Computed values

Crystal, Symmetry, System, Theory, Result
TiPt2S5Se, P3m1, -1% biaxial strain in the (0001) plane, HSE06+D3(BJ), theoretical lowest direct bandgap 0.833 eV
C₉H₇N₃, P-1, -, LDA, theoretical lowest direct bandgap 2.130 eV
CH₂Br₂, C2/c, -, GW (G0W0@HSE06), theoretical lowest direct bandgap 7.616 eV
Cd3BeSe4, R3m, -, r²SCAN, theoretical lowest direct bandgap 1.335 eV
Cd₅Be₃S₇Te, Cm, "-3% uniaxial strain along [010], other dimensions held", r2SCAN0, theoretical lowest direct bandgap 3.206 eV
C12H10Cl2HgN2O4, P-1, at 1.5 GPa, r2SCAN+D3(BJ)-ATM, theoretical lowest direct bandgap 2.292 eV
Pb₃SnS₂Se₂, Pmm2, "+1.5% uniaxial strain along [100], other dimensions held", HSEsol, theoretical lowest direct bandgap 0.352 eV
Pb₄Cd₂O₄BrCl₃, P1, -, HSE06, theoretical lowest direct bandgap 3.457 eV; hole effective mass mh* harmonically averaged over directions 1.269 m_0
CBrN, R3m, on the lattice of CIN, LDA, theoretical lowest direct bandgap 5.291 eV
Sr₄Hf₃O₁₀, I4/mmm, "+1% biaxial strain in the (110) plane, other dimensions held", HSE06, theoretical lowest direct bandgap 5.553 eV
Mg3Cd2Zn3S8, Cm, at 12 GPa, HSE06@PBE, theoretical lowest direct bandgap 3.309 eV
Ba₂PbTe₃, P-3m1, -1% biaxial strain in the (0001) plane, HSE06, theoretical lowest direct bandgap 2.378 eV; hole effective mass mh* harmonically averaged over directions 0.556 m_0; energy difference ΔE with respect to the unstrained lattice 1.404 meV atom⁻¹; mean biaxial stress (tension positive) -0.489 GPa